DFT results

compound  symmetry  functional  volume [Å³ per atom]
trigonal Br6 Ir1 K1 Ni1  P312  r²SCAN+U+rVV10  29.4
hexagonal Ge3 La1 Rh6 Si1  P-6m2  r²SCAN  15.5